Calculated properties

r2SCAN meta-GGA gives Mg3Pb3Se5Te (P3m1, No. 156) (using the Mg3Cd3Se5Te cell parameters) a computed smallest direct gap of 1.437 eV.